Simulation summary

The band of the bend of SiH bonded to three Si (6 modes per cell) at the reacting site after the step Si-H* + Hf(OMe)4 → Si-Hf(OMe)3* + MeOH on H-saturated Si(100)-2×1 (two H per dimer, one on each Si) (1.2 nm² cell) was studied in DFT-PBEsol (remark: not checked against measurements; the product may have lower forms; rough, from few k-points), where its absolute IR intensity A per cell (E ∥ surface, both directions summed) equals 1700 km/mol. Within DFT-PBEsol, the band of the Sn-O stretch of OH bonded to Hf and Sn (one mode per cell) at the reacting site after the step Sn-O-H* + HfCl4 → Sn-O-HfCl3* + HCl (earlier: SnCl4 binds at O-H and loses Cl as HCl, then H2O replaces the grafted group's Cl with OH, releasing HCl (three times)) on hydroxylated (101) face of α-cristobalite SiO2 with 4.9 OH nm⁻² present as single silanols (1.6 nm² cell) (remark: not checked against measurements; the product may have lower forms; less sure, as it couples to atoms that were held; rough, from few k-points) is found to have an absolute IR intensity A per cell (E ∥ surface, both directions summed) of 82 km/mol.